Simulation summary

amorphous 5:1:3 indium-gallium-zinc oxide, O atom (bonded to 2 In, 1 Ga and 1 Zn; 2.65 Å from the defect) at an O vacancy (charge +2; the missing O was bonded to 3 In; nearest metals In at 2.1 Å, In at 2.4 Å, In at 2.5 Å, Ga at 3.1 Å and Zn at 3.5 Å); r2SCAN meta-GGA (remark: such values missed their lab check; a learned potential made the glass); ¹⁷O quadrupole coupling C_Q (eQV_zz/h): 3.03 MHz; quadrupolar asymmetry parameter ηQ: 0.49
single iridium atom on the (111) face of rhodium; DFT (PBEsol) (remark: functionals disagree on its spin); minimum adatom–Rh distance at the TS of the lowest-barrier hop: 2.37 Å; adatom z coordinate at the saddle point of the easiest hop, with the clean surface's topmost atom at z = 0: 1.85 Å; Bader charge at the transition state for the most favourable hop: -0.12 e; unsigned Hirshfeld spin moment of the adatom in the transition state for the easiest hop: 0.45 μB
hydroxylated monoclinic ZrO2(-111) surface (4.5 bridging OH/nm²), S atom (in C6H13S; bonded to C, and to Zr of the surface; accepting an H bond from O) of reacted HexSH (split into C6H13S (on Zr) and H (on O)), areal coverage of 0.75 per square nanometer; PBEsol ΔSCF on r2SCAN+rVV10 geometries (remark: its lab check passed, but had no case like this; other products may be lower); S 2p3/2 core-electron binding energy (CEBE) from the adsorbate-free substrate's vacuum level on a scale anchored to one measured line: 166.03 eV
gas-phase reaction Te(NMe2) → Te + NMe2; ωB97M-V//PBE0-D3(BJ) (remark: not checked against measurements; spin-orbit coupling is treated only roughly); ΔH_diss(298 K) of the bond: 181.6 kJ/mol; reaction Gibbs free energy at 298 K and 1 bar: 143 kJ/mol; reaction Gibbs free energy at 500 K and 1 bar: 116 kJ/mol; reaction Gibbs free energy at 700 K and 1 bar: 89 kJ/mol
Ca2Cu (#62), r²SCAN geometry, b < a < c setting; LAK + Boltzmann transport with a constant relaxation time (remark: the same calculation in r2SCAN missed its lab check on Hall coefficients for a constant mean free path; without dispersion, so weakly bound layers or chains may lie too far apart); ordinary Hall effect (OHE) coefficient in a weak a-axis magnetic field at 295 K (negative for electrons): -1.72 ×10⁻¹⁰ m³/C; weak-field ordinary Hall coefficient at 295 K with the magnetic field along the b axis: 0.491 ×10⁻¹⁰ m³/C; normal Hall coefficient at 295 K in a weak magnetic field parallel to c (negative for n-type conduction): -0.458 ×10⁻¹⁰ m³/C; directionally averaged low-field Hall coefficient R0 at T = 295 K: -0.562 ×10⁻¹⁰ m³/C
amorphous ternary oxide containing indium and zinc in a mole ratio of 1 to 1, O atom (bonded to 4 In; 3.49 Å from the defect) at interstitial H (charge -1; as H on metal; nearest metals In at 1.8 Å, Zn at 2.3 Å, Zn at 2.6 Å, Zn at 2.7 Å and In at 3.2 Å); r2SCAN meta-GGA (remark: such values missed their lab check; a learned potential made the glass; usually not the lowest form at this charge; the sign means little, as η is near 1); ¹⁷O quadrupole coupling C_Q (eQV_zz/h): 1.00 MHz; quadrupolar asymmetry parameter ηQ: 0.94
process RuH(CO)4(g) + e⁻ → Ru(CO)4(g) + H⁺(g) + 2e⁻; B2GP-PLYP-D3(BJ)//ωB97X-D3(BJ) (remark: not checked against measurements); thermodynamic energy threshold E_thr at 0 K: 15.70 eV
bare (111) face of iridium, reaction MoOCl4 → MoOCl3* + Cl*, at a gas pressure of 10 Pa, in a 1.02 nm² simulation cell; transition-state theory on r2SCAN+rVV10 (remark: this method missed its lab check on sticking probabilities; a lower, reacted state exists; other bonds change too; the adsorbed molecule has a nearly broken bond; the product can fall back, so it assumes a further step that takes 1 s); log₁₀ of the net reaction rate per surface site (s⁻¹) at 150 °C, side reactions ignored: 2.9; log₁₀ of the net reaction rate per surface site (s⁻¹) at 250 °C, side reactions ignored: 2.4; log₁₀ of the net reaction rate per surface site (s⁻¹) at 350 °C, side reactions ignored: 2.1; log₁₀ of the net reaction rate per surface site (s⁻¹) at 450 °C, side reactions ignored: 1.9
gaseous GeCl3(NSi2H6), name: trichloro(disilylamino)germane; ωB97M-V//ωB97X-D3(BJ); contribution of nitrogen 2p atomic orbitals to the molecular orbital that loses an electron on vertical ionization: 64 %; contribution of hydrogen 1s atomic orbitals to the molecular orbital that loses an electron on vertical ionization: 25 %; contribution of chlorine 3p atomic orbitals to the molecular orbital that loses an electron on vertical ionization: 6 %; √⟨r²⟩ of the orbital emptied upon vertical ionization: 1.9 Å
adsorbate-free Ru (0001) facet, O atom (in C4H10AlO; bonded to C and Al, and to Ru of the surface) of reacted AlMe2(OiPr) (split into C4H10AlO (on Ru) and CH3 (on Ru)), areal coverage of 0.99 per square nanometer; r2SCAN ΔSCF on r2SCAN+rVV10 geometries (remark: its lab check passed, but had no case like this; other products may be lower); O 1s BE (vs. EF, one-point calibration to experiment): 531.12 eV
second transition state in the aqueous cleavage of the Ga-O bond of Ga(OH)2(H2O)-OIn(OH)2(H2O) (a cluster model of an oxide of In, Ga, Zn or Sn, such as IGZO or ITO) by oxalic acid, 3 further explicit waters, etchant at 1 mol/L, a path on which the metal first binds the new group; at this point: 2 H transfers; ωB97M-V/SMD//B3LYP-D4; Wiberg bond index of the Ga–O bond to the leaving group: 0.35; net atomic charge of the gallium centre from intrinsic atomic orbitals: 1.34 e; partial charge on the leaving oxygen from intrinsic atomic orbital analysis: -0.74 e
a free-standing (111) film of 2 cation layers cut from rhombohedral (R3) HfO2, indexed on a 5.1 × 5.1 × 5.1 Å cell, bare, faces named by its polarization as cut; HSE06 on r2SCAN+rVV10 geometries (remark: not checked against measurements; the film left that phase as it relaxed, and what it became depends on the search; the k-mesh can miss a band edge); ionisation energy EI on the P+ side: 7.92 eV; E_vac − E_VBM at the negative polar surface: 7.92 eV; electron affinity χ of the positively poled surface: 1.72 eV; electron affinity E_vac − EC on the side with negative bound polarization charge: 1.72 eV; calculated band gap (counting any surface states): 6.20 eV
acid-promoted hydrolysis of the Hf–N linkage in Hf(OH)3-NH2, a molecular model of surface-oxidised hafnium nitride, by H3O⁺ in the aqueous phase, hydrolytic pathway, 1 M etchant, 3 added explicit waters; PBE0-D3(BJ)/SMD//B3LYP-D4 (remark: this method missed its lab check; the metal has fewer neighbors than in many solids, so may react far more easily than its film; the metal may hold too few waters; ωB97M-V's barriers on metals are below measured ones); Gibbs energy of activation at 25 °C taken as the largest increase from the reactants or any preceding minimum: 47.0 kJ/mol; base-10 logarithm of the per-bond Eyring rate in s⁻¹ at 25 °C and an etchant concentration of 1 mol L⁻¹: 4.6
bare Cu(111), ordered monolayer of the carboxylic acid C11H5F17O2 (R-COOH → RCOO* + ½ H2, R = 1H,1H,2H,2H-perfluorodecyl), 3.04 molecules per nm², 1 per cell; optB88-vdW on rev-vdW-DF2 geometries (remark: not checked against measurements; noisy by about 0.05 eV); surface work function prior to functionalisation: 5.06 eV
amorphous ternary oxide containing gallium and zinc in a mole ratio of 1 to 1, Ga atom (bonded to 4 O; to 5 O without the defect; 2.12 Å from the defect) at an O vacancy (charge +2; the missing O was bonded to 1 Ga and 3 Zn; nearest metals Ga at 2.1 Å, Zn at 2.2 Å, Zn at 2.2 Å, Zn at 2.2 Å and Ga at 3.0 Å); r2SCAN meta-GGA (remark: not checked against measurements; a learned potential made the glass; includes a lasting rearrangement of the glass; without the cell's charged background, about 0.2 eV higher per unit of positive charge; with the core hole its sign may differ); Ga 1s XPS binding energy shift (initial-state approximation) referenced to the mean of all Ga sites in the defect-free film: 0.33 eV; initial-state Ga 1s core-level shift (CLS) from the same atom's binding energy in the pristine structure: 0.24 eV
gaseous tetrakis(dimethylamido)zirconium (Zr(NMe2)4), N atom (bonded to 2 C and Zr; one of 4 alike), isolated molecule; r2SCAN on r2SCAN+rVV10 geometries; ground-state partial charge on N from Bader analysis: -1.30 e; final-state partial charge on N from Bader analysis, including the charge of the core hole: -1.21 e
Si at the coincidence interface of Ru(0001) with Si-terminated 3C-SiC(111), one solute atom per 0.76 nm², matched at 4:3 surface cells, rotated by 30°, SiC strained by 1.4% and 1.4%; r2SCAN meta-GGA (remark: not checked against measurements; an idealized interface, with no sites tried inside the SiC; includes a transfer of charge that parted faces wouldn't have); E_seg,FS (solute, bulk Ru substitutional site to SiC fracture surface, negative if bound): -0.43 eV
Cu2O(100) with a bridging OH density of 5.6 nm⁻², as a model of the native oxide on Cu, reaction HfCp(OMe)3 → Hf(C5H5)(OMe)2* + OMe* (with one of the surface's OH pulled off it and onto the Hf, so that the unit has no bond to the surface; HfCp(OMe)3 = (cyclopentadienyl)trimethoxohafnium), at a gas pressure of 10 Pa, in a 1.43 nm² simulation cell; transition-state theory on rev-vdW-DF2//r2SCAN+rVV10 (remark: this method missed its lab check on sticking probabilities; with estimated vibrations); log10 of the rate constant from the adsorbed state in s⁻¹ at 250 °C: 9.1
gas-phase dissociative electron attachment e⁻ + S(OMe)2 → S(OMe) + OCH3⁻; B2GP-PLYP-D3(BJ)//ωB97X-D3(BJ) (remark: not checked against measurements); thermodynamic energy threshold E_thr at 0 K: 1.16 eV
diamond(111), with one H on each top C atom, reaction C-H* + HfCl4 → C-HfCl3* + HCl (ligand exchange on a hydrogen-ended surface), 0.88 nm² cell; transition-state theory on HSE06-D3(BJ)//r2SCAN+rVV10 (remark: not checked against measurements); log10 k (s⁻¹) for barrier crossing from the adsorbed state, 300 °C: -18.3; log10 k (s⁻¹) for barrier crossing from the adsorbed state, 400 °C: -13.7
bare (110) face of molybdenum, reaction MoO2Cl2 → MoO2Cl* + Cl* at a full inhibitor layer of aniline (bound by aniline → C6H6N* + ½ H2; 2.6 per nm²), supercell area of 1.54 nm²; rev-vdW-DF2//r2SCAN+rVV10 (remark: not checked against measurements); adsorbed-product state energy with respect to the isolated reactants: -0.27 eV
conversion of H3PO4 and GeH2(GeH3)2 to P(O)(OH)2(OGeH(GeH3)2) and H2 in aqueous medium, 1 M undissociated species in pure water, implicit solvent only; r2SCAN-D4/SMD//B3LYP-D4 (remark: checked against only a few measurements); reaction free energy at 25 °C: -7.6 kJ/mol
process CS2(g) + e⁻ → CS(g) + S⁺(g) + 2e⁻; PBE0-D3(BJ)//ωB97X-D3(BJ) (remark: not checked against measurements); thermodynamic energy threshold E_thr at 0 K: 15.33 eV
B19 AuCd (Pmma), axes b < a < c; RPBE + Boltzmann transport with electron-phonon scattering (remark: the same calculation in r2SCAN missed its lab check on Hall coefficients for a constant mean free path; may not be converged); ordinary Hall effect (OHE) coefficient in a weak a-axis magnetic field at 295 K (negative for electrons): -0.185 ×10⁻¹⁰ m³/C; weak-field ordinary Hall coefficient at 295 K with the magnetic field along the b axis: -0.144 ×10⁻¹⁰ m³/C; normal Hall coefficient at 295 K in a weak magnetic field parallel to c (negative for n-type conduction): -0.004 ×10⁻¹⁰ m³/C; directionally averaged low-field Hall coefficient R0 at T = 295 K: -0.111 ×10⁻¹⁰ m³/C; 295 K Hall mobility calculated from directional means (phonon scattering only): 1.1 cm²/Vs